DFT results

| Formula | System | Method | Average ruthenium–bromine bond length [Å] | Mean bond length ⟨Ru–O$_{w}$⟩ [Å] | Count of donated hydrogen bonds to outer-sphere water | Number of HOH···solute hydrogen bonds from the outer waters |
|---|---|---|---|---|---|---|
| [RuBr(H$_{2}$O)$_{5}$]²⁺ dissolved in water | octahedral, S = 1/2 | B3LYP-D4/C-PCM with 12 explicit outer waters | 2.495 | 2.075 | 10 | 1 |